DFT results

## bare Si0.5Ge0.5(100), with buckled dimers (p(2×2)), surface Ge atom (bonded to 3 Si, and to Sn of the adsorbate; 0.5 Å below the adsorbate-free surface's top heavy atom) beside reacted Sn(NMe2)4 (split into C6H18N3Sn (on Ge and Si) and C2H6N (on Si)), coverage 0.82 per nm²
PBEsol ΔSCF on r²SCAN+rVV10 geometries results
remark: its lab check passed, but had no case like this; one random arrangement of the alloy; a 3p hole stands in for the 3d one; other products may be lower
binding energy E_b of the germanium 3d5/2 level with respect to the vacuum level of the surface without adsorbates (calibrated to one measured line): 34.29 eV
Ge 3d5/2 core-level shift with respect to the substrate line: 0.37 eV